GGA-PBEsol gives MgCdO₂ (space group R3m) ((0001)-plane biaxial strain: +3.6%) an energy relative to the unstrained cell of 17.26 meV/atom and a mean in-plane stress, positive in tension of 5.484 GPa.

GGA-PBEsol gives TlAuI2 (space group C2/m) (-0.5% uniaxial strain along [001]) an energy relative to the unstrained cell of 0.040 meV/atom and a uniaxial stress, positive in tension of -0.070 GPa.